First-principles data

PBEsol on HSE06 geometries run on α-germanium, arsenic–vacancy pair (E center) (As_{Ge}–v_{Ge}), at the measured lattice, charge -2, spin 1/2, about Cs symmetry, nucleus: Ge with 4 Ge at 2.45 to 2.46 Å, 4.31 Å from the atom with the most spin, mean of 2 alike (remark: probably depends on the cell's size; sensitive to the k-mesh; the isotropic part lacks core polarization) finished: isotropic ⁷³Ge hyperfine coupling a = -3.78 MHz, axial ⁷³Ge hyperfine coupling b (A∥ = a + 2b) = -0.92 MHz